First-principles data

We ran GGA-PBEsol on V_Si-mediated B_Si diffusion in diamond cubic Si (path: the lowest for long-range travel, charge -1) and found that its migration energy ΔE_m is 1.81 eV.
When the splitting of the Si–Br bond in SiH2(SiH3)–Br (a cluster mimicking Si after halogen-based etching) on reaction with HF under aqueous conditions (extra explicit waters: 3, etchant: 1 M, mechanism: direct (no adduct), path: alternative to the lowest found) is calculated with DLPNO-CCSD(T)/CBS//B3LYP-D4 plus ωB97M-V/SMD solvation (remark: this method missed its lab check), the activation free energy at 25 °C (largest rise from the reactants or any earlier minimum) is 40.1 kJ/mol.
When the abstraction reaction NbI5 + H → NbI4 + HI in the gas phase is calculated with PW6B95-D3(BJ) on a saddle from the learned potential OrbMol-v2 (remark: not checked against measurements; DFT didn't confirm this saddle), the TS electronic energy relative to isolated reactants (doublet surface) is 5.2 kJ/mol.
We ran transition-state theory on r²SCAN+rVV10 on a lone ruthenium adatom on a pseudomorphic Pt monolayer film on W(110) (remark: not checked against measurements; the added element's arrangement is assumed) and found that its hopping rate per path in the easiest direction at 25 °C is 2600 s⁻¹, its hopping rate per path in the easiest direction at 100 °C is 170000 s⁻¹, its hopping rate per path in the easiest direction at 250 °C is 1.9e+07 s⁻¹ and its hopping rate per path in the easiest direction at 400 °C is 2.6e+08 s⁻¹.
When an O atom (bonded to 1 In and 2 Ga; 3.21 Å from the defect) at interstitial H (charge -1; as a hydroxyl; nearest metals Ga at 2.3 Å, In at 2.4 Å, Ga at 2.6 Å, Zn at 2.6 Å and In at 2.6 Å) in amorphous In-Ga-Zn oxide (In:Ga:Zn = 1:2:1) is calculated with HSE06 on r²SCAN geometries (remark: such values missed their lab check; a learned potential made the glass; metals trap two of the electrons, and in HSE06 such forms are almost never as stable as charge +1; includes a lasting rearrangement of the glass), the nuclear quadrupole coupling constant C_Q of ¹⁷O is 5.98 MHz.
We ran r²SCAN on a Sn-for-Hf substitution complexed with an O self-interstitial in m-HfO2 (charge state 0, at the O site coordinated by 3 Hf at 2.04–2.14 Å) (remark: such values missed their lab check, which had only other elements; the frozen core may make Hf's shifts 10 to 20% too large) and found that its Hf 4f binding energy shift relative to defect-free bulk in the initial-state approximation (single atom 2.5 Å from the defect centre) is 0.25 eV, its Hf 4f binding energy shift relative to defect-free bulk in the initial-state approximation (single atom 2.6 Å from the defect centre) is 0.15 eV and its Hf 4f binding energy shift relative to defect-free bulk in the initial-state approximation (single atom 4.1 Å from the defect centre) is 0.06 eV.
When the aqueous etch step in which H2O cleaves the Ge-Ge bond of GeH2(GeH3)-GeH3 (cluster model of Ge) with assistance from NH3 (3 additional explicit water molecules, 1 M etchant, direct pathway without adduct formation) is calculated with LC-ωPBE-D3(BJ)/SMD//B3LYP-D4 (remark: this method missed its lab check; the change with temperature is unreliable; ωB97M-V's barriers for Ge and SiGe are far above those from measured etch rates), the common logarithm of the transition-state theory (TST) rate per bond per second in 1 molar etchant at 80 °C is -10.2.
When the EI fragmentation SbCl2(SH) + e⁻ → [SH]⁺ + SbCl2 + 2e⁻ (gas phase) is calculated with B2GP-PLYP-D3(BJ)//ωB97X-D3(BJ) (remark: not checked against measurements), the thermochemical threshold at 0 K is 12.85 eV.
We ran RPBE on Sc in the Σ = 5 (310) symmetric tilt boundary of fcc Cu, tilt axis [001] (number of solute atoms per unit GB area = 1.24 nm⁻²) (remark: the same calculation in r2SCAN missed its lab check) and found that its segregation energy at the most stable site, relative to the most stable site in bulk Cu (negative = bound) is -1.22 eV.
We ran rev-vdW-DF2 on HN(CH3)2* → CH3NHCH2* + H* on Ru(10-11) and found that its d(C–H) at the transition state for the bond being cleaved is 1.47 Å, its transition-state imaginary-mode wavenumber with immobile slab atoms, sign dropped is 991 cm^-1, its net atomic Bader charges summed over the adsorbate in the transition state is -0.03 e and its ZPVE correction to the forward barrier height is -0.16 eV.
We ran ωB97M-V//r²SCAN+rVV10 on the reaction O-H* + HfCpCl3 → O-HfCl3* + CpH (HfCpCl3 = trichloro(cyclopentadienyl)hafnium) at a full inhibitor layer of acetic acid (bound by AcOH + OH* → C2H3O2* + H2O; 3.4 per nm²) on a-SiO2 (4.1 OH/nm²) (1.45 nm² of surface per supercell) (remark: not checked against measurements; one patch of a glass that a learned potential made; the slab has a lower form) and found that its transition-state energy referenced to the reactants at infinite separation is 1.62 eV, its transition-state energy relative to the adsorbed state is 2.63 eV, its increase in TS energy caused by the inhibitor, relative to the uninhibited surface, each at its best site is 1.51 eV, its reaction energy from the separated reactants to the adsorbed products is -0.72 eV and its net reaction energy with reactants and products at infinite separation is 0.02 eV.
We ran r²SCAN+rVV10 on the etch step *RhCl2 + *Cl → RhCl3(g) (the Rh is an adatom, and takes Cl from the terrace) on Rh(111) with its terrace covered by 4.0 Cl per nm² (periodic surface cell, 0.99 nm² in area) (remark: not checked against measurements; its electronic state is in doubt; r2SCAN+rVV10's magnetism here may be an artefact) and found that its reaction energy, final state the adsorbed product in its most stable form found is -0.01 eV.
We ran RPBE//rev-vdW-DF2 on the reaction cyclo[CCCH2CHCHCHCHCH]* → cyclo[CCCH2CHCHCCHCH]* + H* on Al/Ir-terminated IrAl(110) (remark: not checked against measurements) and found that its reaction energy with each species adsorbed separately is 0.29 eV.
When dissociative ionization of gas-phase CF4 by electron impact to give CF3⁺ + F + 2e⁻ is calculated with r²SCAN-D4//ωB97X-D3(BJ), the thermochemical threshold at 0 K is 14.51 eV.
When the acid dissociation [HfCl(OH)(H2O)6]²⁺ ⇌ [HfCl(OH)2(H2O)4]⁺ + H2O + H⁺ in water is calculated with ωB97M-V/SMD//B3LYP-D4 with 12 explicit outer waters (remark: this method missed its lab check; the method's mean absolute error on like measurements is 1.6 log units), the acid dissociation exponent at 25 °C is 1.4 and the standard-state reaction Gibbs free energy (25 °C) is 7.9 kJ/mol.
We ran DLPNO-CCSD(T)/CBS//B3LYP-D4 plus ωB97M-V/SMD solvation with no outer waters on the reaction of [TiCl3(H2O)3]⁺ with Cl⁻ in water to give dissolved [TiCl4(H2O)2] and H2O (remark: the same calculation in ωB97M-V/SMD missed its lab check; the method's mean absolute error on like measurements is 9.5 log units) and found that its log K for binding at 25 °C is 12.1.
We ran B3LYP-D4/C-PCM with no outer waters on the monocation [ZnBr(H2O)5]⁺ in water solution (octahedral, spin multiplicity 1) and found that its interatomic distance between bonded zinc and bromine atoms is 2.487 Å, its length of the shortest Zn–OH₂ bond is 2.157 Å and its longest Zn–O(H2O) bond is 2.182 Å.
When cubic LiRhIn2 [No. 225] is calculated with RPBE + Boltzmann transport with electron-phonon scattering (remark: the same calculation in r2SCAN missed its lab check on Hall coefficients for a constant mean free path), the ordinary low-field Hall coefficient R_H at 295 K (negative for electrons) is 1.09 ×10⁻¹⁰ m³/C and the phonon-limited μ_H(295 K) is 10 cm²/Vs.
When polar orthorhombic (Pca21) Hf0.5Zr0.5O2 with N on 9.38% of the anion sites and compensating vacancies on 4.69% of the O sites (σ = 0, single SQS configuration, Hf16Zr16O55N6) is calculated with GGA-PBEsol (remark: not checked against measurements; a more distorted form of the stress-free polar phase is lower), the bulk modulus K (VRH) is 217 GPa and the polycrystalline shear modulus in the Hill approximation is 91 GPa.
When a Li interstitial defect in wurtzite GaN (defect charge +1, conc. 1E20 cm-3, temp. 300 K, relaxation-time approx., w/o free-carrier scattering) is calculated with r²SCAN + T-matrix and Boltzmann transport (remark: this method missed its lab check on dopants that give free carriers; the defect's scattering is probably a little low), the frequency below which phonons contribute 50% of κ_L is 2.4 THz and the MFP below which phonons contribute 50% of the lattice thermal conductivity is 790 nm.
When the deprotonation of aqueous [Mn(H2O)6]³⁺ to give [Mn(OH)(H2O)5]²⁺ and H⁺ is calculated with LC-ωPBE-D3(BJ)/SMD//B3LYP-D4 with no outer waters and a literature proton hydration energy (remark: the same calculation in ωB97M-V/SMD missed its lab check; the method's mean absolute error on like measurements is 4.1 log units), the acid dissociation exponent at 25 °C is -11.5.
We ran r²SCAN+rVV10 on a 6-atom Ti cluster on the bare α-Al2O3(0001) surface (lowest-energy non-flat-lying structure) (remark: the program warned about an electronic state) and found that its d_min(Ti-Ti) in the cluster is 2.59 Å, its min. distance to a surface oxygen atom is 2.11 Å, its total Hirshfeld spin moment of the cluster is 3.3 μB and its E_adh, frozen free-cluster reference (positive = bound) is 14.74 eV.
When tricarbonyl(2,3-dimethylbutadiene)ruthenium adsorbed on bare Mo(110) (intact molecule, surface coverage 0.89 nm^-2) is calculated with vdW-DF2 (remark: at best metastable, as a reacted form is lower in r2SCAN+rVV10), the shortest bond from adsorbate C to surface Mo is 2.17 Å.
We ran optB88-vdW//rev-vdW-DF2 on CH4 adsorbed on Si-terminated C54-TiSi2(111) (remark: the same calculation in rev-vdW-DF2 missed its lab check) and found that its adsorption energy ΔE_ads (exothermic negative) is -0.17 eV.